Simulation summary

When InAlP2 (P-4m2) at a substitutional Be doping level of 1.4×10²¹/cm³ (12.5% of Al positions) (ordered alloy supercell, periodic charge-neutral doping, pristine r2SCAN lattice constants, SOC not included) is calculated with r²SCAN (remark: not checked against measurements), the rigid-band EV − EF of the undoped host at the same hole density is 0.297 eV and the electronic density of states at EF from the undoped band structure, held rigid with the same number of valence band holes is 9.4e+21 per eV per cm³.

We ran HSE06 on r2SCAN geometries on diamond-structure Ge (Fd-3m) in which Mg replaces 1.56% of the atoms (N_Mg = 6.8×10²⁰ cm⁻³) (regularly spaced neutral dopants, constrained to the pristine r2SCAN cell, no SO coupling, CBM assigned to the L point) (remark: not checked against measurements) and found that its depth of the Fermi level below the VBM (pristine host, same hole density, compensating jellium) is 0.495 eV.

When diamond-structure Ge (Fd-3m) in which Zn replaces 0.781% of the atoms (N_Zn = 3.4×10²⁰ cm⁻³) (regularly spaced neutral dopants, constrained to the pristine r2SCAN cell, no SO coupling, CBM assigned to the L point) is calculated with r²SCAN (remark: not checked against measurements), the EV − EF is 0.291 eV and the E_CBM − EF is 0.653 eV.

We ran TASK on r2SCAN geometries on GaP (F-43m) with Si on 1.56% of the P sites (3.9×10²⁰ cm⁻³) (periodic array of neutral dopants, at the undoped r2SCAN lattice, no spin-orbit coupling) (remark: not checked against measurements) and found that its depth of the Fermi level below the VBM (pristine host, same hole density, compensating jellium) is 0.145 eV.

When BP (F-43m) with C on 3.12% of the P sites (1.3×10²¹ cm⁻³) (periodic array of neutral dopants, at the undoped r2SCAN lattice, no spin-orbit coupling) is calculated with LAK on r2SCAN geometries (remark: not checked against measurements), the EV − EF is 0.353 eV and the E_CBM − EF is 2.112 eV.

When crystalline InAlP2 (P-4m2) with 6.8×10²⁰ cm⁻³ of Be impurities at 6.25% Al-site occupancy (ordered alloy supercell, periodic charge-neutral doping, pristine r2SCAN lattice constants, SOC not included) is calculated with LAK on r2SCAN geometries (remark: not checked against measurements), the depth of the Fermi level below the VBM (pristine host, same hole density, compensating jellium) is 0.199 eV.

When 2H-MoTe2 (P63/mmc) with Ta on 4.17% of the Mo sites (5.4×10²⁰ cm⁻³) (bulk layered crystal, periodic array of neutral dopants, at the undoped r2SCAN+rVV10 lattice, no spin-orbit coupling) is calculated with HSE06 on r2SCAN+rVV10 geometries (remark: not checked against measurements; the sampled k-points may miss some valleys), the depth of the Fermi level below the VBM (pristine host, same hole density, compensating jellium) is 0.146 eV.